{"compound": "amorphous oxide with a metal composition of In:Ga:Zn = 1:2:1", "system": "O atom (neighbours Ga at 1.85 Å (which has 4 O), Ga at 1.86 Å (4 O), Zn at 2.00 Å (4 O); 3.36 Å from the defect) at an O vacancy (charge +2; the missing O was bonded to 2 Ga and 1 Zn; nearest metals Zn at 2.1 Å, Ga at 2.3 Å, Ga at 2.9 Å, Ga at 3.0 Å and Zn at 3.7 Å), broadened by 1 eV, energy scale aligned to the experimental peak of ZnO", "method": "r²SCAN with half a core hole", "remark": "such values missed their lab check; a learned potential made the glass", "rising-edge energy at 0.25 Mb in the O K-edge absorption spectrum [eV]": 532.45, "O K-edge XAS centroid (528–548 eV) [eV]": 539.10, "O K-edge XAS peak position (1st of 3 peaks) [eV]": 535.8, "hν at the 2nd of 3 O K-edge absorption maxima [eV]": 539.2, "hν at O K-edge XAS peak 3 of 3 [eV]": 543.5}
{"compound": "gallium zinc oxide (amorphous, 5 Ga per 1 Zn)", "system": "O atom (neighbours Ga at 1.81 Å (which has 4 O), Ga at 1.82 Å (4 O), Zn at 2.09 Å (4 O)), pristine, quenched model 8, 1 eV broadening, energies calibrated against the measured ZnO peak", "method": "r²SCAN with half a core hole", "remark": "such values missed their lab check; a learned potential made the glass", "rising-edge energy at 0.25 Mb in the O K-edge absorption spectrum [eV]": 532.75, "O K-edge XAS centroid (528–548 eV) [eV]": 539.34, "O K-edge XAS peak position (1st of 3 peaks) [eV]": 535.2, "hν at the 2nd of 3 O K-edge absorption maxima [eV]": 537.9, "hν at O K-edge XAS peak 3 of 3 [eV]": 541.5}
{"compound": "amorphous In-Zn oxide (In:Zn = 5:1)", "system": "O atom (neighbours In at 2.04 Å (which has 5 O), In at 2.12 Å (5 O), In at 2.27 Å (6 O), Zn at 2.35 Å (5 O); 2.58 Å from the defect) at an O vacancy (charge +2; the missing O was bonded to 3 In and 1 Zn; nearest metals Zn at 2.1 Å, In at 2.4 Å, In at 2.5 Å, In at 2.6 Å and In at 3.1 Å), 1 eV broadening, energy scale calibrated to ZnO's measured peak", "method": "LAK with a full core hole on r²SCAN geometries", "remark": "such values missed their lab check; a learned potential made the glass", "rising-edge energy at 0.25 Mb in the O K-edge absorption spectrum [eV]": 531.01, "O K-edge XAS centroid (528–548 eV) [eV]": 538.05, "O K-edge XAS peak position (1st of 3 peaks) [eV]": 533.5, "hν at the 2nd of 3 O K-edge absorption maxima [eV]": 537.6, "hν at O K-edge XAS peak 3 of 3 [eV]": 541.3}
{"compound": "amorphous In-Ga-Zn oxide (In:Ga:Zn = 4:1:1)", "system": "O atom (neighbours In at 2.09 Å (which has 6 O), In at 2.10 Å (5 O), In at 2.11 Å (6 O)), defect-free, quenched sample 5, 1 eV broadening, energy scale calibrated to ZnO's measured peak", "method": "r²SCAN with half a core hole", "remark": "such values missed their lab check; a learned potential made the glass", "rising-edge energy at 0.25 Mb in the O K-edge absorption spectrum [eV]": 531.24, "O K-edge XAS centroid (528–548 eV) [eV]": 538.21, "O K-edge XAS peak position (1st of 3 peaks) [eV]": 533.3, "hν at the 2nd of 3 O K-edge absorption maxima [eV]": 537.6, "hν at O K-edge XAS peak 3 of 3 [eV]": 539.5}
{"compound": "a-InGaZnO4 (low density, 5.53 g/cc)", "system": "O atom (neighbours Zn at 1.91 Å (which has 3 O), Ga at 1.93 Å (4 O), Zn at 2.12 Å (4 O), In at 2.26 Å (5 O); 2.48 Å from the defect) at an O vacancy (charge +2; the missing O was bonded to 2 In and 1 Zn; nearest metals In at 2.2 Å, In at 2.4 Å, Zn at 2.6 Å, Zn at 3.7 Å and Zn at 3.7 Å), broadened by 1 eV, energy scale aligned to the experimental peak of ZnO", "method": "r²SCAN with half a core hole", "remark": "such values missed their lab check; a learned potential made the glass", "rising-edge energy at 0.25 Mb in the O K-edge absorption spectrum [eV]": 531.99, "O K-edge XAS centroid (528–548 eV) [eV]": 538.54, "O K-edge XAS peak position (1st of 2 peaks) [eV]": 535.2, "hν at the 2nd of 2 O K-edge absorption maxima [eV]": 539.2}
{"compound": "amorphous In-Ga-Zn oxide (In:Ga:Zn = 5:1:6)", "system": "O atom (neighbours Ga at 1.84 Å (which has 5 O), Zn at 1.99 Å (5 O), Zn at 2.06 Å (5 O), In at 2.11 Å (5 O)), defect-free, quenched sample 5, 1 eV broadening, energy scale calibrated to ZnO's measured peak", "method": "r²SCAN with half a core hole", "remark": "such values missed their lab check; a learned potential made the glass", "rising-edge energy at 0.25 Mb in the O K-edge absorption spectrum [eV]": 532.12, "O K-edge XAS centroid (528–548 eV) [eV]": 539.25, "O K-edge XAS peak position (1st of 3 peaks) [eV]": 536.0, "hν at the 2nd of 3 O K-edge absorption maxima [eV]": 540.2, "hν at O K-edge XAS peak 3 of 3 [eV]": 542.5}
{"compound": "amorphous oxide with a metal composition of In:Ga:Zn = 2:3:1", "system": "O atom (neighbours Ga at 1.85 Å (which has 4 O), Ga at 1.88 Å (5 O), In at 2.14 Å (5 O)), quenched structure 2 without defects, reorganized into a lower-energy form, spectrum broadened by 1 eV, energy scale aligned using the measured ZnO peak", "method": "r²SCAN with a full core hole", "remark": "such values missed their lab check; a learned potential made the glass", "rising-edge energy at 0.25 Mb in the O K-edge absorption spectrum [eV]": 532.07, "O K-edge XAS centroid (528–548 eV) [eV]": 538.92, "O K-edge XAS peak position (1st of 3 peaks) [eV]": 534.0, "hν at the 2nd of 3 O K-edge absorption maxima [eV]": 539.3, "hν at O K-edge XAS peak 3 of 3 [eV]": 546.9}
{"compound": "indium zinc oxide (amorphous, 1 In per 2 Zn)", "system": "O atom (neighbours Zn at 1.83 Å (which has 4 O), Zn at 1.89 Å (4 O), Zn at 1.95 Å (4 O), Zn at 2.13 Å (5 O)), pristine, quenched model 6, 1 eV broadening, energies calibrated against the measured ZnO peak", "method": "r²SCAN with a full core hole", "remark": "such values missed their lab check; a learned potential made the glass", "rising-edge energy at 0.25 Mb in the O K-edge absorption spectrum [eV]": 532.16, "O K-edge XAS centroid (528–548 eV) [eV]": 538.85, "O K-edge XAS peak position (1st of 4 peaks) [eV]": 534.9, "hν at the 2nd of 4 O K-edge absorption maxima [eV]": 537.0, "hν at O K-edge XAS peak 3 of 4 [eV]": 542.6, "energy of the 4th of 4 peaks in the oxygen K-edge X-ray absorption spectrum [eV]": 545.4}
{"compound": "amorphous In-Zn oxide (In:Zn = 1:3)", "system": "O atom (neighbours Zn at 1.96 Å (which has 4 O), Zn at 2.00 Å (4 O), Zn at 2.01 Å (4 O), In at 2.37 Å (6 O)), defect-free, quenched sample 6, 1 eV broadening, energy scale calibrated to ZnO's measured peak", "method": "r²SCAN with half a core hole", "remark": "such values missed their lab check; a learned potential made the glass", "rising-edge energy at 0.25 Mb in the O K-edge absorption spectrum [eV]": 531.48, "O K-edge XAS centroid (528–548 eV) [eV]": 538.67, "O K-edge XAS peak position (1st of 3 peaks) [eV]": 534.6, "hν at the 2nd of 3 O K-edge absorption maxima [eV]": 536.7, "hν at O K-edge XAS peak 3 of 3 [eV]": 545.9}
{"compound": "indium zinc oxide (amorphous, 1 In per 5 Zn)", "system": "O atom (neighbours Zn at 1.91 Å (which has 4 O), Zn at 2.00 Å (4 O), Zn at 2.01 Å (4 O), Zn at 2.05 Å (4 O)), pristine, quenched model 2, 1 eV broadening, energies calibrated against the measured ZnO peak", "method": "LAK with a full core hole on r²SCAN geometries", "remark": "such values missed their lab check; a learned potential made the glass", "rising-edge energy at 0.25 Mb in the O K-edge absorption spectrum [eV]": 531.76, "O K-edge XAS centroid (528–548 eV) [eV]": 538.79, "O K-edge XAS peak position (1st of 4 peaks) [eV]": 534.7, "hν at the 2nd of 4 O K-edge absorption maxima [eV]": 537.0, "hν at O K-edge XAS peak 3 of 4 [eV]": 540.9, "energy of the 4th of 4 peaks in the oxygen K-edge X-ray absorption spectrum [eV]": 543.9}
{"compound": "amorphous oxide with a metal composition of In:Ga:Zn = 3:1:2", "system": "O atom (neighbours Zn at 1.97 Å (which has 4 O), In at 2.10 Å (6 O), In at 2.19 Å (4 O), In at 2.42 Å (7 O); 3.58 Å from the defect) at an O vacancy (charge 0; the missing O was bonded to 3 In and 1 Ga; nearest metals In at 1.9 Å, In at 2.1 Å, In at 2.3 Å, Ga at 2.9 Å and Zn at 3.3 Å), broadened by 1 eV, energy scale aligned to the experimental peak of ZnO", "method": "r²SCAN with a full core hole", "remark": "such values missed their lab check; a learned potential made the glass", "rising-edge energy at 0.25 Mb in the O K-edge absorption spectrum [eV]": 531.25, "O K-edge XAS centroid (528–548 eV) [eV]": 538.41, "O K-edge XAS peak position (1st of 4 peaks) [eV]": 533.7, "hν at the 2nd of 4 O K-edge absorption maxima [eV]": 537.0, "hν at O K-edge XAS peak 3 of 4 [eV]": 541.9, "energy of the 4th of 4 peaks in the oxygen K-edge X-ray absorption spectrum [eV]": 547.2}
{"compound": "indium gallium oxide (amorphous, 1 In per 2 Ga)", "system": "O atom (neighbours Ga at 1.86 Å (which has 4 O), In at 2.02 Å (4 O), In at 2.34 Å (5 O); 1.7 Å from the defect) at an O vacancy (charge +2; the missing O was bonded to 2 In and 1 Ga; nearest metals In at 1.6 Å, Ga at 2.6 Å, In at 2.6 Å, Ga at 3.1 Å and Ga at 3.6 Å), broadened by 1 eV, energy scale aligned to the experimental peak of ZnO", "method": "LAK with a full core hole on r²SCAN geometries", "remark": "such values missed their lab check; a learned potential made the glass; includes a lasting rearrangement of the glass", "rising-edge energy at 0.25 Mb in the O K-edge absorption spectrum [eV]": 530.90, "O K-edge XAS centroid (528–548 eV) [eV]": 538.31, "O K-edge XAS peak position (1st of 2 peaks) [eV]": 532.2, "hν at the 2nd of 2 O K-edge absorption maxima [eV]": 541.4}
{"compound": "gallium zinc oxide (amorphous, 2 Ga per 1 Zn)", "system": "O atom (neighbours Ga at 1.83 Å (which has 5 O), Zn at 1.84 Å (4 O), Zn at 1.97 Å (4 O)), quenched structure 8 without defects, reorganized into a lower-energy form, spectrum broadened by 1 eV, energy scale aligned using the measured ZnO peak", "method": "r²SCAN with half a core hole", "remark": "such values missed their lab check; a learned potential made the glass", "rising-edge energy at 0.25 Mb in the O K-edge absorption spectrum [eV]": 532.07, "O K-edge XAS centroid (528–548 eV) [eV]": 539.31, "O K-edge XAS peak position (1st of 2 peaks) [eV]": 536.2, "hν at the 2nd of 2 O K-edge absorption maxima [eV]": 544.9}
{"compound": "gallium zinc oxide (amorphous, 1 Ga per 2 Zn)", "system": "O atom (neighbours Ga at 1.87 Å (which has 4 O), Zn at 1.93 Å (4 O), Zn at 2.00 Å (5 O), Zn at 2.01 Å (4 O)), pristine, quenched model 2, 1 eV broadening, energies calibrated against the measured ZnO peak", "method": "r²SCAN with half a core hole", "remark": "such values missed their lab check; a learned potential made the glass", "rising-edge energy at 0.25 Mb in the O K-edge absorption spectrum [eV]": 532.99, "O K-edge XAS centroid (528–548 eV) [eV]": 539.31, "O K-edge XAS peak position (1st of 3 peaks) [eV]": 534.8, "hν at the 2nd of 3 O K-edge absorption maxima [eV]": 537.8, "hν at O K-edge XAS peak 3 of 3 [eV]": 546.4}
{"compound": "amorphous oxide with a metal composition of In:Ga:Zn = 1:3:6", "system": "O atom (neighbours Ga at 1.83 Å (which has 4 O), Ga at 1.84 Å (4 O), Zn at 1.99 Å (4 O)), pristine, quenched model 7, 1 eV broadening, energies calibrated against the measured ZnO peak", "method": "LAK with a full core hole on r²SCAN geometries", "remark": "such values missed their lab check; a learned potential made the glass", "rising-edge energy at 0.25 Mb in the O K-edge absorption spectrum [eV]": 532.54, "O K-edge XAS centroid (528–548 eV) [eV]": 538.84, "O K-edge XAS peak position (1st of 2 peaks) [eV]": 535.1, "hν at the 2nd of 2 O K-edge absorption maxima [eV]": 538.4}
{"compound": "amorphous In-Ga-Zn oxide (In:Ga:Zn = 3:2:1)", "system": "O atom (of a hydroxyl; neighbours In at 2.09 Å (which has 5 O), In at 2.19 Å (6 O); H at 0.985 Å; 0.98 Å from the defect) at interstitial H (charge +1; as a hydroxyl; nearest metals In at 2.5 Å, In at 2.7 Å, In at 2.7 Å, In at 2.9 Å and Ga at 2.9 Å), 1 eV broadening, energy scale calibrated to ZnO's measured peak", "method": "r²SCAN with half a core hole", "remark": "such values missed their lab check; a learned potential made the glass", "rising-edge energy at 0.25 Mb in the O K-edge absorption spectrum [eV]": 533.58, "O K-edge XAS centroid (528–548 eV) [eV]": 539.88, "O K-edge XAS peak position (1st of 2 peaks) [eV]": 536.4, "hν at the 2nd of 2 O K-edge absorption maxima [eV]": 539.8}